First-principles data

We ran PBEsol on the (001) surface of γ-MnO2 in C2/m (15.0 Å film) (remark: not the ground state) and found that its CBM depth below vacuum is 6.66 eV. Experimentally, MnO2 (β, P42/mnm) has an electron affinity of 5.29 eV (pyrolytic, n-type, high vacuum after heat treatment).
We ran r²SCAN on V_{C}^0 in Ti4CrCN4 in R3m, No. 160 (40-atom cell, from the pure elements) and found that its defect formation enthalpy ΔHf is 1.71 eV.
When a neutral Fe-on-Ru antisite (site 3 of 3) in Sc6Ru5Fe in Immm (24-atom cell) is calculated with PBEsol, the electronic DOS in a window of about ±0.4 eV centered on the Fermi energy is 1.026 states/eV per atom, the spin polarization around the Fermi energy is -42.57 %, the total magnetic moment per cell is 5.104 μ_B and the largest atomic spin magnetic moment is 1.750 μ_B.
We ran HSE06 on a (001)-oriented surface of MnAlSi in P4/nmm, No. 129 (11.4 Å film) (remark: doubtful) and found that its WF is 4.48 eV.
We ran r²SCAN on NbCo2Al3 in P4/mmm, No. 123 and found that its ΔEf is -0.48 eV/atom.
We ran HSE06 on Cl_{Te} (next to 3 Be and 1 Zn) in Be3HgZn2Te6 in P3m1, No. 156 (1 in 18) (remark: doubtful: it includes the strain energy of another functional's geometry) and found that its ΔE_sub is 1.34 eV.
We ran r²SCAN on Ca4In2O in I41/amd, No. 141 and found that its cell parameter a is 4.918 angstrom, its cell length c is 27.66 angstrom, its ρ is 4.031 g cm⁻³, its average distance from each atom to its closest neighbor is 2.633 angstrom and its separation of the closest pair of atoms is 2.343 angstrom.
When a (100)-oriented surface of YMn2GeSi in I4mm, No. 107 (5.8 Å film) is calculated with HSE06 (remark: doubtful), the WF is 4.09 eV.
We ran r2SCAN+rVV10 on Be substituting for Si in Mg2SiO4 in Fd-3m (1 in 4) and found that its total magnetic moment per cell is 2 μ_B and its largest atomic spin magnetic moment is 0.364 μ_B.
When V2Ru3Fe3 in R3m, No. 160 is calculated with OFR2, the electronic DOS in a window of about ±0.4 eV centered on the Fermi energy is 0.705 states/eV per atom, the spin polarization around the Fermi energy is -5.73 % and the largest atomic spin magnetic moment is 2.995 μ_B.
We ran r²SCAN on a film with its surfaces parallel to the (110) planes of Ru2Rh2NiAl5 (about 8 Å thick, with Cu for the outermost Ru) and found that its electronic DOS in a window of about ±0.2 eV centered on the Fermi energy is 0.384 states/eV per atom.
We ran MGGAC on a (100)-oriented surface of Cu2HgSiS4 in I-42m, No. 121 (5.4 Å film) and found that its CBM depth below vacuum is 4.81 eV.
We ran LDA on a (110)-oriented surface of Au2Cu8Ge in C2/m, No. 12 (9.6 Å film) and found that its electronic DOS in a window of about ±0.2 eV centered on the Fermi energy is 0.386 states/eV per atom.
We ran PBEsol on ScZr2N3 in P-3m1 and found that its bulk modulus B0 is 249 GPa.
We ran r2SCAN+D3(BJ) on Pt4Se3SO16 in Imm2, No. 44 (remark: doubtful: the cell and its end members may not have kept one structure) and found that its enthalpy of mixing ΔH_mix from the Cmcm end members PtSeO4 and PtSO4 is 2.025 meV/atom.
When a (010)-oriented surface of TiFeSi in Pnma, No. 62 (3.9 Å film) is calculated with PBEsol, the γ_surf is 2.62 J m⁻².